Calculated properties

amorphous InGaZnO4 cooled from the melt at 3 K/ps, O atom (neighbours Ga at 1.89 Å (which has 4 O), Ga at 1.94 Å (4 O), Zn at 2.05 Å (4 O), Zn at 2.12 Å (4 O); 1.91 Å from the defect) at an O vacancy (charge +1; the missing O was bonded to 1 In, 1 Ga and 1 Zn; nearest metals Ga at 1.6 Å, Zn at 1.8 Å, In at 2.0 Å, Zn at 3.4 Å and In at 3.4 Å) / HSE06 on r2SCAN geometries (remark: a learned potential made the glass; this form is never the stable one in HSE06) / s-channel spin population in the atom's projector augmented-wave sphere 0.013 electrons / l = 1 projected spin population in the atom's PAW augmentation sphere 0.054 electrons